A complex of a cadmium vacancy and the hydrogen interstitial in cubic CdTe (q = +1, point group Cs) was studied in DFT-r2SCAN, where its bond length r(H–Te) at the defect centre (64-site cell, one-point Brillouin-zone sampling) equals 1.664 Å and its total spin moment m_spin equals 0 Bohr magnetons.

a HfSe2-supported HfSSe layer (Se-Hf-S bottom to top) in AbC AbC registry (stacking listed bottom to top, anions in uppercase, layers strained to a common in-plane lattice constant) was studied in HSE06 on r2SCAN+rVV10 geometries (remark: not checked against measurements), where its E_VBM(Γ) − E_vac (top side) equals -5.948 eV, its wavefunction weight on layer 1 from the bottom at the valence band edge E_v equals 99 %, its wavefunction weight on layer 2 from the bottom at the valence band edge E_v equals 1 %, its conduction band edge at M with respect to the vacuum level above the slab equals -4.807 eV, its CBM weight on layer 1 from the bottom equals 62 % and its CBM weight on layer 2 from the bottom equals 38 %.

Within DFT-r2SCAN, an O atom (bonded to 3 Ga; to 3 Ga and 1 Zn without the defect; 2.21 Å from the defect) at an O vacancy (charge +2; the missing O was bonded to 3 In and 1 Ga; nearest metals In at 2.4 Å, In at 2.4 Å, In at 2.5 Å, Ga at 2.6 Å and Ga at 2.6 Å) in a-InGaZnO (In:Ga:Zn = 2:3:1) (remark: not checked against measurements; a learned potential made the glass; includes a lasting rearrangement of the glass; without the cell's charged background, about 0.2 eV higher per unit of positive charge; with the core hole its sign may differ) is found to have an initial-state O 1s core-level binding energy shift relative to the O average in the defect-free film of 0.65 eV and an initial-state O 1s core-level shift (CLS) from the same atom's binding energy in the pristine structure of 0.34 eV.

initially bare Pd(111), after adsorbing 15.3 Cl per nm² (0.79 nm² cell) was studied in r2SCAN+rVV10 (remark: a rebuilt layer, which a real surface needn't reach; its electronic state is in doubt; r2SCAN+rVV10's magnetism here may be an artefact; this method missed its lab check on level shifts), where its Φ equals 6.07 eV and its Δφ vs. the unmodified surface equals 0.81 eV.

Within LAK on r2SCAN geometries, an O atom (bonded to 2 In and 1 Ga; 3.13 Å from the defect) at interstitial H (charge -1; as a hydroxyl; nearest metals In at 2.6 Å, In at 2.6 Å, In at 2.6 Å, Ga at 2.8 Å and In at 2.9 Å) in amorphous In-Ga oxide (In:Ga = 2:1) (remark: such values missed their lab check; a learned potential made the glass; it may ionize in a larger cell; metals trap two of the electrons, and in HSE06 such forms are almost never as stable as charge +1) is found to have an oxygen-17 quadrupolar coupling C_Q of 4.39 MHz.

Within r2SCAN + harmonic transition-state theory, a regular bond between Si and O near the interface of HfO2/SiO2 on Si0.75Ge0.25(001) under strain to Si (1.7 Å into the amorphous SiO2 from interface 1, the upper (001) face of Si0.75Ge0.25 against SiO2, total charge 0, reaction: among the atoms of Si-O + H2O, a step that breaks Hf-O and O-H and forms O-H and Si-O) (remark: one path at one site in one model; a more direct path may be much lower; an end point may not be fully relaxed; only H's modes are counted, with one too many at the saddle; no tunnelling; not checked against measurements) is found to have a k_H/k_D for the forward reaction at 125 °C of 2.0, a k_H/k_D for the forward reaction at 400 °C of 1.5, a reverse H/D kinetic isotope effect at 125 °C of 1.5 and a reverse H/D kinetic isotope effect at 400 °C of 1.2.

an antiparallel bilayer of MgBr2 on GaSe with its upper layer shifted 1/6 of the cell's long diagonal from AbbA AcB stacking (bottom-to-top lettering, capital letters mark anions, one common strained lattice for all layers, AbbA BaC registry at 1/3) was studied in r2SCAN+rVV10 (remark: not checked against measurements), where its relative energy ΔE referenced to AbbA BaC stacking equals 34.61 meV per unit cell, its interlayer spacing d (between the facing atomic planes) equals 3.682 Å and its electrostatic potential difference (vacuum above minus vacuum below) equals 57.4 mV.

Within RPBE//rev-vdW-DF2, Si3H8_ads + Cl_ads → SiH3SiH2SiH2_ads + HCl_ads on the Si-terminated tetragonal MoSi2(112) surface pre-covered by 8.1 chlorine atoms per square nanometre (in-plane cell area 1.24 nm²) (remark: the surface itself rearranges; the layer has a lower arrangement that the search missed; the barrier may be too high, as the path starts above the reactants' lowest state; the layer rearranges into a higher form than its reference, and a lower one may exist; may include a further rebuilding of the surface) is found to have an energy barrier measured from the isolated adsorbed reactants of 2.63 eV.